Calculated properties

* tetragonal MgTeO₄ in No. 82: HISS minimum optical phonon frequency ω_min at the Γ point (imaginary modes negative) 78.62 cm⁻¹
* rhombohedral GaYCO in No. 166: GGA-PBEsol static ε_r 20.4
* monoclinic Ga₄In₂AsP₃Sb₂ in No. 5: r²SCAN orientationally averaged effective hole mass (harmonic average) 0.103 mₑ
* SnGeSeTe in Pmn21: TASK CBM effective mass 0.28 mₑ